First-principles data

LiCuRhF6 (space group C2/c) was studied in HSE06, where its largest sphere-integrated Cu moment magnitude equals 0.84 μB.